First-principles data

At the r2SCAN level, an extra H atom at the dangling bond of a Si atom bound to three C atoms near the interface of SiO₂ on the (0001) and (000-1) faces of 4H-SiC (0.8 Å from the SiO₂/4H-SiC(0001) Si-face interface (interface 1), on the 4H-SiC side) (remark: one site in one model; a lower structure may be missing; the same calculation in HSE06 missed its lab check) shows an energy gain on capture of a free H atom (positive if bound) without change of the charge state 0 of 3.64 eV, an energy required to remove the bound H as a free atom when the Fermi level lies at the 4H-SiC valence band maximum (VBM) of 2.38 eV, an energy gain on capture of a neutral H atom from vacuum (Fermi level at the centre of the 4H-SiC gap, positive if exothermic) of 3.64 eV and a binding energy with respect to free atomic hydrogen for a Fermi level at the 4H-SiC conduction-band edge (positive means favourable) of 3.64 eV.
According to HISS, missing O atom with H added, near the boundary of amorphous SiO₂ on amorphous InGaZnO₄ (d_int = 1.6 Å (in a-SiO₂, from interface #1)) (remark: one site in one model; a nearby site is lower; a lower state of another sort isn't counted; the passivant doesn't stay bonded at the defect; not checked against measurements) has an energy gain on capture of a free H atom (positive if bound) without change of the charge state +1 of 4.35 eV.